Computed values

formula & symmetry & system & method & mean atomic volume [Å³/atom] \\
\hline
Nb1 S4 W1 & Cm, monoclinic & +0.8% axial strain in the [001] direction & PBE+D3(BJ) & 18 \\